{"compound": "porous organosilicate glass (SiCOH) with a CH3:Si ratio of 2:3 (Si27C18O45H54 model)", "system": "one HCl molecule", "method": "transition-state theory on r²SCAN on r²SCAN+rVV10 geometries", "remark": "not checked against measurements; the glass is a bond-switching model; uncertain by an order of magnitude or more; a real film may be far more permeable; in some cells a lower path may be missing, or the top is approximate, as no saddle converged, or the gas only turns or shifts at the saddle", "log10 of the permeability in mol/(m s Pa) (dilute gas, 200 °C, median over 5 cells)": -13.0, "log10 of the permeability in mol/(m s Pa) (dilute gas, 400 °C, median over 5 cells)": -13.0}
{"compound": "Si36F8O68 model of FSG (SiOF) containing 7 atom % F", "system": "one Cl2 molecule, at one cell's bottleneck, in a ring of 8 Si and 8 O atoms, centred 2.44 Å from the nearest atom of the undisturbed glass, closest contact Cl to O 2.84 Å", "method": "transition-state theory on r²SCAN+rVV10", "remark": "not checked against measurements; the glass is a bond-switching model; uncertain by an order of magnitude or more; a real film may be far more permeable", "log10 of the permeability in mol/(m s Pa) (that cell's, dilute gas, 200 °C)": -25.4, "log10 of the permeability in mol/(m s Pa) (that cell's, dilute gas, 400 °C)": -22.6, "log10 of the permeability in mol/(m s Pa) (that cell's, dilute gas, 900 °C)": -19.6}
{"compound": "low-density a-SiO2", "system": "one Xe atom", "method": "transition-state theory on rev-vdW-DF2 on r²SCAN+rVV10 geometries", "remark": "not checked against measurements; the glass is a bond-switching model; may hold only below about 10^4 Pa; uncertain by an order of magnitude or more; a real film may be far more permeable; in some cells the top is approximate, as no saddle converged", "log10 of the permeability in mol/(m s Pa) (dilute gas, 25 °C, median over 5 cells)": -22.9}
{"compound": "PSG with a cation fraction P/(P + Si) of 1/9 (model Si32P4O74)", "system": "one H2O molecule, at one cell's bottleneck, in a ring of 9 Si, 2 P and 11 O atoms, centred 1.54 Å from the nearest atom of the undisturbed glass, closest contact H to O 1.61 Å", "method": "transition-state theory on r²SCAN+rVV10", "remark": "not checked against measurements; the glass is a bond-switching model; may hold only below about 10^4 Pa; uncertain by an order of magnitude or more; a real film may be far more permeable", "log10 of the permeability in mol/(m s Pa) (that cell's, dilute gas, 25 °C)": -20.2}
{"compound": "hydrogenated amorphous SiCN with 39 atomic percent hydrogen (simulated as Si36N22C28H54)", "system": "one CO2 molecule, at one cell's bottleneck, centred 1.96 Å from the nearest atom of the undisturbed glass, closest contact C to H 2.12 Å", "method": "transition-state theory on r²SCAN+rVV10", "remark": "not checked against measurements; the glass is a bond-switching model; for the intact gas, which may also react with the glass; uncertain by an order of magnitude or more; a real film may be far more permeable", "log10 of the permeability in mol/(m s Pa) (that cell's, dilute gas, 200 °C)": -18.9, "log10 of the permeability in mol/(m s Pa) (that cell's, dilute gas, 400 °C)": -17.9}
{"compound": "hydrogenated amorphous silicon carbonitride (SiCN:H) with 21% H (modelled as Si46N32C26H28)", "system": "one N2 molecule, at one cell's bottleneck, centred 1.21 Å from the nearest atom of the undisturbed glass, closest contact N to H 1.93 Å", "method": "transition-state theory on r²SCAN+rVV10", "remark": "not checked against measurements; the glass is a bond-switching model; for the intact gas, which may also react with the glass; the gas only turns or shifts at the saddle; the gas is partly an ion, which semilocal DFT favours; uncertain by an order of magnitude or more; a real film may be far more permeable", "log10 of the permeability in mol/(m s Pa) (that cell's, dilute gas, 25 °C)": -91.5, "log10 of the permeability in mol/(m s Pa) (that cell's, dilute gas, 200 °C)": -63.6, "log10 of the permeability in mol/(m s Pa) (that cell's, dilute gas, 400 °C)": -49.4}
{"compound": "amorphous SiO2 with one OH group to six Si (modelled as Si36O75H6)", "system": "one Kr atom, at one cell's bottleneck, in a ring of 12 Si and 12 O atoms, centred 2.28 Å from the nearest atom of the undisturbed glass, closest contact Kr to O 2.83 Å", "method": "transition-state theory on r²SCAN+rVV10", "remark": "not checked against measurements; the glass is a bond-switching model; may hold only below about 10^5 Pa; uncertain by an order of magnitude or more; a real film may be far more permeable", "log10 of the permeability in mol/(m s Pa) (that cell's, dilute gas, 25 °C)": -25.2}
{"compound": "Si40C44H60 model of a-SiC:H at 42 at% H", "system": "one He atom", "method": "transition-state theory on rev-vdW-DF2 on r²SCAN+rVV10 geometries", "remark": "not checked against measurements; the glass is a bond-switching model; uncertain by an order of magnitude or more; a real film may be far more permeable", "log10 of the permeability in mol/(m s Pa) (dilute gas, 25 °C, median over 5 cells)": -24.2, "log10 of the permeability in mol/(m s Pa) (dilute gas, 200 °C, median over 5 cells)": -20.1, "log10 of the permeability in mol/(m s Pa) (dilute gas, 400 °C, median over 5 cells)": -18.1}
{"compound": "hydrogenated amorphous carbon (a-C:H) with 36% H (modelled as C96H54)", "system": "one CO2 molecule, at one cell's bottleneck, in a ring of 24 C atoms, centred 2.03 Å from the nearest atom of the undisturbed glass, closest contact O to H 1.91 Å", "method": "transition-state theory on r²SCAN+rVV10", "remark": "not checked against measurements; the glass is a bond-switching model; may hold only below about 10^4 Pa; for the intact gas, which may also react with the glass; uncertain by an order of magnitude or more; a real film may be far more permeable", "log10 of the permeability in mol/(m s Pa) (that cell's, dilute gas, 25 °C)": -31.0}
{"compound": "HfAl2O5 with an amorphous structure", "system": "one H2O molecule", "method": "transition-state theory on PBE0-D3(BJ) on r²SCAN+rVV10 geometries", "remark": "not checked against measurements; a learned potential made the glass; for the intact gas, which may also react with the glass; may be too low, as a cell with no path isn't counted; uncertain by an order of magnitude or more; a real film may be far more permeable; in some cells the gas reacts beyond the saddle", "log10 of the permeability in mol/(m s Pa) (dilute gas, 200 °C, median over 2 cells)": -35.1, "log10 of the permeability in mol/(m s Pa) (dilute gas, 400 °C, median over 2 cells)": -29.6}
{"compound": "borosilicate glass with a 4:15 molar ratio of boron to silicon (model composition Si30B8O72)", "system": "one Ar atom", "method": "transition-state theory on PBE0-D3(BJ) on r²SCAN+rVV10 geometries", "remark": "not checked against measurements; the glass is a bond-switching model; may hold only below about 10^5 Pa; uncertain by an order of magnitude or more; a real film may be far more permeable", "log10 of the permeability in mol/(m s Pa) (dilute gas, 25 °C, median over 5 cells)": -31.1}
{"compound": "Si4O5N2 with an amorphous structure", "system": "one triplet O2 molecule", "method": "transition-state theory on r²SCAN on r²SCAN+rVV10 geometries", "remark": "not checked against measurements; a learned potential made the glass; the search can miss sites where the gas takes an electron or reacts; uncertain by an order of magnitude or more; a real film may be far more permeable", "log10 of the permeability in mol/(m s Pa) (dilute gas, 25 °C, median over 5 cells)": -41.5, "log10 of the permeability in mol/(m s Pa) (dilute gas, 200 °C, median over 5 cells)": -31.8, "log10 of the permeability in mol/(m s Pa) (dilute gas, 400 °C, median over 5 cells)": -26.8, "log10 of the permeability in mol/(m s Pa) (dilute gas, 900 °C, median over 5 cells)": -21.7}
{"compound": "amorphous carbon-doped silicon oxide (SiCOH) with a methyl/Si molar ratio of unity (represented by Si22C22O33H66)", "system": "one Ar atom, at one cell's bottleneck, centred 1.81 Å from the nearest atom of the undisturbed glass, closest contact Ar to H 2.67 Å", "method": "transition-state theory on r²SCAN+rVV10", "remark": "not checked against measurements; the glass is a bond-switching model; the top is approximate, as no saddle converged; uncertain by an order of magnitude or more; a real film may be far more permeable", "log10 of the permeability in mol/(m s Pa) (that cell's, dilute gas, 25 °C)": -17.6, "log10 of the permeability in mol/(m s Pa) (that cell's, dilute gas, 200 °C)": -16.2, "log10 of the permeability in mol/(m s Pa) (that cell's, dilute gas, 400 °C)": -15.4}
{"compound": "BPSG dielectric containing three boron and two phosphorus atoms per 14 silicon atoms (represented by Si28B6P4O75)", "system": "one Cl2 molecule, at one cell's bottleneck, in a ring of 7 Si, 3 B, 1 P and 11 O atoms, centred 1.73 Å from the nearest atom of the undisturbed glass, closest contact Cl to B 2.62 Å", "method": "transition-state theory on r²SCAN+rVV10", "remark": "not checked against measurements; the glass is a bond-switching model; bonds of the glass change; may hold only below about 10^5 Pa; uncertain by an order of magnitude or more; a real film may be far more permeable", "log10 of the permeability in mol/(m s Pa) (that cell's, dilute gas, 25 °C)": -43.4}
{"compound": "Al2SiO5 with an amorphous structure", "system": "one H2 molecule", "method": "transition-state theory on r²SCAN on r²SCAN+rVV10 geometries", "remark": "not checked against measurements; a learned potential made the glass; uncertain by an order of magnitude or more; a real film may be far more permeable", "log10 of the permeability in mol/(m s Pa) (dilute gas, 25 °C, median over 5 cells)": -38.8, "log10 of the permeability in mol/(m s Pa) (dilute gas, 200 °C, median over 5 cells)": -29.4, "log10 of the permeability in mol/(m s Pa) (dilute gas, 400 °C, median over 5 cells)": -24.6, "log10 of the permeability in mol/(m s Pa) (dilute gas, 900 °C, median over 5 cells)": -19.7}
{"compound": "Si2N2O with an amorphous structure", "system": "one triplet O2 molecule, at one cell's bottleneck, in a ring of 6 Si, 5 N and 1 O atoms, centred 1.85 Å from the nearest atom of the undisturbed glass, closest contact O to N 2.36 Å", "method": "transition-state theory on r²SCAN+rVV10", "remark": "not checked against measurements; a learned potential made the glass; the search can miss sites where the gas takes an electron or reacts; for the intact gas, which may also react with the glass; uncertain by an order of magnitude or more; a real film may be far more permeable", "log10 of the permeability in mol/(m s Pa) (that cell's, dilute gas, 25 °C)": -65.7, "log10 of the permeability in mol/(m s Pa) (that cell's, dilute gas, 200 °C)": -47.2, "log10 of the permeability in mol/(m s Pa) (that cell's, dilute gas, 400 °C)": -37.8, "log10 of the permeability in mol/(m s Pa) (that cell's, dilute gas, 900 °C)": -28.2}